Computed values

Crystal; Space group; System; Method; Result; expt.
CdV2O4; I41/a; -; r2SCAN+U; "density 5.59 g/cm³; energy above competing phases -25 meV/atom"; CdV2O4 (Fd-3m): density 5500 kg/m³
Rb2MoO4; Fddd; -; DFT-r2SCAN; "density 3.60 g/cm³; energy above competing phases 12 meV/atom; cohesive energy 4.90 eV/atom"; Rb2MoO4 (C2/m): density 3.85 g/cm³
Co2CrCl6; C2/m, no. 12; -; r2SCAN+U+rVV10; density 3.29 g/cm³; -
Hg2Ni3F12; R-3, no. 148; -; r2SCAN+U; "density 6.14 g/cm³; energy above competing phases 11 meV/atom"; -
rubidium calcium chloride; R-3, no. 148; -; r2SCAN+rVV10; "density 2.39 g/cm³; energy above competing phases 44 meV/atom; cohesive energy 4.00 eV/atom"; -
Hf2Cr3Fe; R-3m; no spin; DFT-PBE; "density 10.83 g/cm³; cohesive energy 5.15 eV/atom; states at Fermi level 1.06 per eV per atom"; -
CaPt3B; P4mm, no. 99; -; DFT-r2SCAN; "density 13.45 g/cm³; cohesive energy 5.84 eV/atom; states at Fermi level 0.31 per eV per atom"; -
NaTiF4; P2_1/c, no. 14; -; r2SCAN+rVV10; "density 3.14 g/cm³; energy above competing phases -24 meV/atom; cohesive energy 5.10 eV/atom"; -
gadolinium oxyfluoride; P-62m, no. 189; -; DFT-r2SCAN; "density 8.40 g/cm³; energy above competing phases 159 meV/atom; cohesive energy 6.53 eV/atom"; GdOF (phase not stated): density 7.67 g/cm³
CuCrO(AsO4); Pnma, no. 62; -; DFT-r2SCAN; "density 4.96 g/cm³; cohesive energy 4.57 eV/atom"; -
CaC2-type potassium dioxide; -; -; DFT-r2SCAN; "density 2.39 g/cm³; cohesive energy 3.11 eV/atom"; density 2.158 g/cm³ (α, tetragonal)
P2S9; P1, no. 1; -; r2SCAN+D4; "density 2.08 g/cm³; energy above competing phases 91 meV/atom"; -